Calculated properties

formula	space group	system	theory	result	observed
InAlBP3	Cm	-	r²SCAN+rVV10	volume per atom 19 Å3/atom	-
rhombohedral Ga	#166	under 2 GPa	r2SCAN meta-GGA	lattice parameter a 6.917 Å; density 5.531 g/cm3; average nearest-neighbor distance ⟨d_NN⟩ 2.490 Å; shortest center-to-vertex distance in the Ga coordination polyhedron 2.382 Å; maximum first-shell Ga–neighbour separation r_max 2.655 Å; volume strain ε_V -3.403 %	Ga (α, Cmce) at ambient pressure: density 5.9 g/cm³
orthorhombic TlRb₂I₃	#71	(001) biaxial strain, ε = -1.5%	evGW0@r²SCAN	calculated E_gap 5.6 eV	-
tetragonal Zn₃Au₄Zr	#123	-	PET-OMAD-S (machine-learned potential)	elastic modulus C44 43.03 GPa; ν_VRH 0.414; longitudinal sound speed in the polycrystalline material 3.445 km/s; transverse elastic wave velocity in the polycrystal 1.319 km/s; elastic Debye temperature θ_D 175.1 K	-